r2SCAN run on cubic Laves phase LaAl2 (space group Fd-3m) finished: volume per atom = 22.4 Å3/atom
r2SCAN run on Be1 O3 Sr2 (space group No. 15), (102) face finished: surface energy γ = 0.76 J/m^2